First-principles data

Crystal; Case; Method; Remark; Result
non-crystalline SiO₂ with 4.1 surface OH groups per square nanometer; "reaction Ru(C6H6)(chd) → Ru(C6H6)* + chd (with further changes of bonds; Ru(C6H6)(chd) = (benzene)(1,3-cyclohexadiene)ruthenium), at a gas pressure of 10 Pa, in a 1.45 nm² simulation cell"; transition-state theory on r2SCAN+rVV10; "this method missed its lab check on sticking probabilities; a lower path may exist; one patch of a glass that a learned potential made; other bonds change too; the products lie above the transition state; the slab has a lower form"; "k_B T² d ln k/dT for the reaction from the adsorbed state at 250 °C 1.52 eV; base-10 logarithm of the Arrhenius A factor for reaction from the adsorbed precursor state in s⁻¹ at 250 °C 12.8; log k (base 10, k in s⁻¹) for the surface reaction from the adsorbed state at 250 °C -1.8; log10 γ (γ = reaction probability per collision) at 250 °C -10.6"
amorphous Si3N4 with 4.3 NH2 and 4.3 NH per nm²; "reaction N-H* + MoO2Cl2 → N-MoO2Cl* + HCl at a full inhibitor layer of benzoic acid (bound by PhCOOH + NH2* → C7H5O2* + NH3; 4.3 per nm²), less one molecule per cell,, 1.16 nm² cell, gas at 10 Pa"; transition-state theory on HSE06-D3(BJ)//r2SCAN+rVV10; "not checked against measurements; an unconfirmed saddle; its edge-sharing tetrahedra may be unusually reactive; one patch of a glass that a learned potential made; the slab has a lower form; with estimated vibrations"; "k_B T² d ln k/dT for the reaction from the adsorbed state at 400 °C 0.97 eV; log k (base 10, k in s⁻¹) for the surface reaction from the adsorbed state at 400 °C 4.7; base-10 logarithm of the reverse rate coefficient in s⁻¹ at 400 °C 10.9; log10 γ (γ = reaction probability per collision) at 400 °C -7.1"